DFT results

r2SCAN+rVV10 on rev-vdW-DF2 geometries run on pristine (100) face of TiN, ordered monolayer of the thiol C8H18S (R-SH → RS* + ½ H2, R = octyl) (remark: this kind of calculation missed its lab check) finished: packing density with the lowest energy per molecule among 3.2, 3.74 and 4.48 = 3.20 molecules/nm²
r2SCAN+rVV10 on rev-vdW-DF2 geometries run on clean Pt(111), ordered monolayer of the amine C10H6F17N (R-NH2 → RNH2*, R = 1H,1H,2H,2H-perfluorodecyl) (remark: this kind of calculation missed its lab check) finished: packing density with the lowest energy per molecule among 2.5, 3 and 3.75 = 2.50 molecules/nm²
r2SCAN+rVV10 on rev-vdW-DF2 geometries run on bare RuAl(110), ordered monolayer of the phosphonic acid C6H6F9O3P (R-PO(OH)2 → RPO3H* + ½ H2, R = 1H,1H,2H,2H-perfluorohexyl) (remark: this kind of calculation missed its lab check; r2SCAN+rVV10's magnetism here may be an artefact) finished: packing density with the lowest energy per molecule among 2.28, 2.66 and 3.19 = 2.28 molecules/nm²
r2SCAN+rVV10 on rev-vdW-DF2 geometries run on pristine (110) face of RuO₂, ordered monolayer of the sulfonic acid C8H18O3S (R-SO3H → RSO3* + H*, R = octyl, H* on a surface anion) (remark: this kind of calculation missed its lab check; r2SCAN+rVV10's magnetism here may be an artefact; at one density or more, not every molecule is bonded to the surface; at one density or more, protons moved, so the layer isn't quite the equation's product; at one density or more, without spin, though the layer may be magnetic) finished: packing density with the lowest energy per molecule among 2.55, 3.4 and 5.1 = 2.55 molecules/nm²
BEEF-vdW on rev-vdW-DF2 geometries run on bare (1-102)-oriented α-Al₂O₃ substrate, ordered monolayer of the alcohol C18H38O (R-OH → RO* + H*, R = octadecyl, H* on a surface anion) (remark: this kind of calculation missed its lab check) finished: surface density that minimises the energy per molecule, of the two values 2.74 and 4.11 = 2.74 molecules/nm²
r2SCAN+rVV10 on rev-vdW-DF2 geometries run on bare hexagonal La2O3(0001), ordered monolayer of the sulfonic acid C6H6O3S (R-SO3H → RSO3* + H*, R = phenyl, H* on a surface anion) (remark: this kind of calculation missed its lab check; at one density or more, includes a rearrangement of the surface) finished: packing density with the lowest energy per molecule among 2.99, 3.74 and 4.99 = 3.74 molecules/nm²
rev-vdW-DF2 run on clean Ir(111), ordered monolayer of the phosphonic acid C11H26NO3P (R-PO(OH)2 → RPO3H* + ½ H2, R = 11-aminoundecyl) (remark: this kind of calculation missed its lab check) finished: packing density with the lowest energy per molecule among 3.93, 4.49 and 5.24 = 3.93 molecules/nm²
r2SCAN+rVV10 on rev-vdW-DF2 geometries run on bare wurtzite ZnO(10-10), ordered monolayer of the phosphonic acid C11H23O3P (R-PO(OH)2 → RPO3H* + H*, R = undec-10-enyl, H* on a surface anion) (remark: this kind of calculation missed its lab check; at one density or more, a proton has passed between the heads, so the equation gives their average form; at one density or more, protons moved, so the layer isn't quite the equation's product) finished: packing density with the lowest energy per molecule among 2.39, 2.98 and 3.98 = 2.39 molecules/nm²
rev-vdW-DF2 run on clean Ag(111), ordered monolayer of the alkyne C12H5F17 (R-C≡CH → RCC* + ½ H2, R = 1H,1H,2H,2H-perfluorodecyl) (remark: this kind of calculation missed its lab check) finished: packing density with the lowest energy per molecule among 2.32, 2.78 and 3.47 = 3.47 molecules/nm²
BEEF-vdW on rev-vdW-DF2 geometries run on bare rutile TiO2(110), ordered monolayer of the amine C12H27N (R-NH2 → RNH2*, R = dodecyl) (remark: this kind of calculation missed its lab check; sensitive to the slab's thickness; at one density or more, not every molecule is bonded to the surface) finished: packing density with the lowest energy per molecule among 2.61, 3.49 and 5.23 = 2.61 molecules/nm²
BEEF-vdW on rev-vdW-DF2 geometries run on clean Ni(111), ordered monolayer of the sulfonic acid C6H6O3S (R-SO3H → RSO3* + ½ H2, R = phenyl) (remark: this kind of calculation missed its lab check) finished: packing density with the lowest energy per molecule among 3.21, 3.85 and 4.81 = 3.21 molecules/nm²
r2SCAN+rVV10 on rev-vdW-DF2 geometries run on pristine (110) surface of rutile SnO₂, ordered monolayer of the carboxylic acid C8H8O2 (R-COOH → RCOO* + H*, R = benzyl, H* on a surface anion) (remark: this kind of calculation missed its lab check; sensitive to the slab's thickness; at one density or more, not every molecule is bonded to the surface; at one density or more, protons moved, so the layer isn't quite the equation's product) finished: packing density with the lowest energy per molecule among 2.33, 3.11 and 4.66 = 2.33 molecules/nm²